Calculated properties

* HfMg₆S₈ (space group Fm-3m): r2SCAN maximum phonon frequency 384 1/cm, highest long-wavelength LO phonon frequency ω_LO 384 1/cm, average phonon frequency ⟨ω⟩ 221 1/cm, Debye temp. (from avg. phonon frequency) 424 K, maximum phonon gap 0 1/cm, zero-point energy (ZPE) 41.1 meV/atom
* BaPtP₂O₈ (space group C2/m): r2SCAN maximum phonon frequency 1201 1/cm, average phonon frequency ⟨ω⟩ 477 1/cm, Debye temp. (from avg. phonon frequency) 915 K, maximum phonon gap 189 1/cm, zero-point energy (ZPE) 88.7 meV/atom, specific heat at constant volume at 298 K 0.378 kJ/(kg K)
* Ti₆O (space group P-31m): r2SCAN maximum phonon frequency 507 1/cm, average phonon frequency ⟨ω⟩ 253 1/cm, Debye temp. (from avg. phonon frequency) 485 K, maximum phonon gap 121 1/cm, zero-point energy (ZPE) 47.0 meV/atom, specific heat at constant volume at 298 K 0.502 kJ/(kg K)
* CuEuSeF (space group P4/nmm): r2SCAN maximum phonon frequency 366 1/cm, highest long-wavelength LO phonon frequency ω_LO 366 1/cm, average phonon frequency ⟨ω⟩ 145 1/cm, Debye temp. (from avg. phonon frequency) 278 K, maximum phonon gap 19 1/cm, zero-point energy (ZPE) 26.9 meV/atom
* Re₂NiO₈ (space group C2/m): r²SCAN+U+rVV10 maximum phonon frequency 1043 1/cm, highest long-wavelength LO phonon frequency ω_LO 1041 1/cm, average phonon frequency ⟨ω⟩ 403 1/cm, Debye temp. (from avg. phonon frequency) 773 K, maximum phonon gap 500 1/cm, zero-point energy (ZPE) 74.9 meV/atom
* SnIn₂ZnSb₄ (space group I-42m): r²SCAN+rVV10 (remark: may be too low, without LO-TO splitting) maximum phonon frequency 195 1/cm
* IrSe₂F (space group C2/m): r2SCAN maximum phonon frequency 404 1/cm, highest long-wavelength LO phonon frequency ω_LO 398 1/cm, average phonon frequency ⟨ω⟩ 204 1/cm, Debye temp. (from avg. phonon frequency) 390 K, maximum phonon gap 37 1/cm, zero-point energy (ZPE) 37.8 meV/atom
* Pt₃NiSi₄ (space group P2₁/m): r2SCAN maximum phonon frequency 448 1/cm, average phonon frequency ⟨ω⟩ 216 1/cm, Debye temp. (from avg. phonon frequency) 415 K, maximum phonon gap 7 1/cm, zero-point energy (ZPE) 40.3 meV/atom, specific heat at constant volume at 298 K 0.237 kJ/(kg K)